DFT results

## Ba2SeH2 (I4/mmm), -1% biaxial strain in the (100) plane
HSE06 results
V/N: 23.9 Å^3/atom

## Mg3Y3AuSi2 (#189)
rSCAN results
calculated VBM–CBM gap: 0.00 eV

## VO4 (C2/c)
DSH results
calculated VBM–CBM gap: 3.02 eV

## anatase hafnium oxide
HSE06 results
calculated VBM–CBM gap: 6.10 eV
expt.: HfO2 (monoclinic, P21/c): band gap 5.8 eV

## CsRbGeBr3Cl (#107)
PBEsol results
elastic-constant Debye temperature TD: 142.4 K

## In6TeS5 (#8)
LDA results
remark: doubtful: it includes the strain energy of another functional's geometry
E_form: -0.52 eV/atom

## MgSc2O4 (#227)
r2SCAN results
volumetric mass density: 3.539 g/cm³
mean nearest-neighbour (NN) spacing: 2.052 angstrom
a-axis length: 8.746 angstrom
mean distance between the magnesium site and the 4 closest atoms: 2.027 angstrom

## NaO3 (P21), +1% uniaxial strain along [001]
r2SCAN results
remark: doubtful: the differences between the cells may be largely numerical noise or rounding; without LO-TO splitting
top zone-centre optical mode: 1083 cm^-1